Calculated properties

Hf6CuZn5 (0 0 1) surface (Immm, #71), d_slab = 6.9 Å by GGA-PBEsol -> D(E) averaged from about 0.2 eV below to about 0.2 eV above EF 1.101 states/eV per atom
WInO4 (0 1 0) surface (Cmmm, #65), d_slab = 14.1 Å by r²SCAN -> E_vac − EF 4.42 eV
AgCu2Al (P4mm, #99), neutral point defect V_Cu (9-fold site), cell size N_atoms = 32 by PBEsol+D3(BJ) -> D(E) averaged from about 0.4 eV below to about 0.4 eV above EF 0.278 states/eV per atom
Sc2NiIn (P4/mmm, #123) by r²SCAN -> D(E) averaged from about 0.2 eV below to about 0.2 eV above EF 0.578 states/eV per atom, ⟨vF⟩ 4.612 10⁵ m/s
MnFeCo4Pd2Ni8 (Fmmm, #69) by r2SCAN-L -> net magnetization 1.18 μB/atom
BaSrNi4Zn6 (Amm2) by r²SCAN -> formation energy per atom -0.25 eV/atom
Cs2SrMgBr6 (Fm-3m, #225) by GGA-PBEsol -> formation energy per atom -1.96 eV/atom
Co2Cu5 (R-3m, #166) by MACE-MPA-0 (machine-learned potential) -> G_VRH 56.82 GPa, E_VRH 150.5 GPa, single-crystal elastic constant C11 247.2 GPa, single-crystal elastic constant C12 105.7 GPa, single-crystal elastic constant C13 78.88 GPa, single-crystal elastic constant C33 262.3 GPa
Ca4CuSe5 (Immm, #71) by PET-MAD-S 1.6 (machine-learned potential) -> ω_max(Γ) of the simulation cell 247.1 cm^-1
pyrite-type SiN2 (0 0 1) surface, d_slab = 6.7 Å by WC -> E_vac − E_CBM 2.67 eV
Y3PtPd2In3 (P-62m, #189) by MACE-MPA-0 (machine-learned potential) -> mean atomic volume 22.4 Å³ per atom
CdBiS2Cl (1 1 0) surface (C2/m, #12), d_slab = 11.3 Å by r²SCAN -> ionisation energy 6.28 eV